Simulation summary

Si(100)-(2×1):H with one H bonded to each Si of every dimer, band of the skeletal bend at C bonded to two C and O (mixed with the rock of CH3 bonded to C; the 3rd highest in wavenumber of 4 such; 2 modes per cell) at the reacting site after the step Si-H* + Ir(acac)3 → Si-Ir(acac)2* + Hacac, 1.2 nm² surface cell by DFT (PBEsol) (remark: not checked against measurements; the product may have lower forms) -> surface-normal component of the infrared intensity per cell 0.4 km/mol
β-Si3N4(0001) with 6.0 NH2 and 6.0 NH per nm², band of the rock of NH2 bonded to two Si (one mode per cell) at the reacting site before the step N-MoF5* + N2H4 → N-MoF4(NHNH2)* + HF (earlier: MoF6 binds at N-H and loses F as HF; one surface proton had also moved), 1.5 nm² cell by DFT (PBEsol) (remark: not checked against measurements) -> surface-normal component of the infrared intensity per cell 4.6 km/mol